r2SCAN+rVV10 with PBEsol's Born charges and ε∞ run on rutile GeO2, stress-free, space group P42/mnm, the ideal rutile cell's axes a ≤ b, single domain at 0 K and fixed strain (remark: this method missed its lab check) finished: permittivity between fields of ±1 MV/cm (along b) = 13.9, polarization induced by 1 MV/cm (along b) = 1.14 μC/cm², energy density stored at 1 MV/cm (along b) = 0.57 J/cm³
PBEsol run on a (111) superlattice of perovskite SrTiO3 and LaAlO3, 3 and 1 cation planes in turn, stress-free, space group P1, pseudocubic axes a ≤ b ≤ c, single domain at 0 K and fixed strain (remark: the same calculation in r2SCAN+rVV10 missed its lab check; the cell is polar, so this may be a frozen ferroelectric's response; omits the quantum motion that keeps real SrTiO3 non-polar) finished: permittivity between fields of ±1 MV/cm (normal to the layers) = 79.2, polarization induced by 1 MV/cm (normal to the layers, in the stiffer sense) = 6.59 μC/cm², energy density stored at 1 MV/cm (normal to the layers, in the stiffer sense) = 3.22 J/cm³, polarization induced by 1 MV/cm (normal to the layers, in the softer sense) = 7.25 μC/cm², energy density stored at 1 MV/cm (normal to the layers, in the softer sense) = 3.66 J/cm³